{"compound": "epsilon-TiO", "system": "Zn atom occupying a Ti lattice site (Zn_Ti) (6-fold site), 1 out of 18", "method": "r²SCAN", "lattice parameter a [Å]": 4.989, "lattice parameter c [Å]": 2.868, "average bond length at the dopant site (6 nearest neighbors) [Å]": 2.133, "ΔV/V (per-atom volumes) [%]": 0.450}